When C3 Ge5 Si4 in Pm, #6 (+3.6% shear strain between [001] and [010]) is calculated with DFT (LDA), the near-Fermi-level density of states (DOS, window half-width ≈ 0.4 eV) is 0.098 states/eV per atom.